DFT results

orthorhombic Tl2Ga2STe3 (Cmcm, No. 63) was studied in DFT (PBE), where its enthalpy of formation equals -0.41 eV/atom.
Within PET-MAD-S 1.6 (machine-learned potential), a neutral missing N atom (v_N) (next to 4 Ti and 2 Zr) in tetragonal ordered Zr0.5Ti0.5N (P4/mmm, No. 123) (32-atom supercell, referenced to the pure elements) is found to have a defect formation energy of 2.76 eV.
The (100) surface plane of stishovite (silica) (d_slab = 10.5 Å) was studied in RPBE, where its ionisation energy equals 8.48 eV. As measured, SiO2 (amorphous) has an ionisation energy of 9.4 eV.
Within rSCAN, tetragonal silicon disulfide (P42/nmc, No. 137) is found to have a direction-averaged hole mass m_h (harmonic mean) of 0.975 m_0.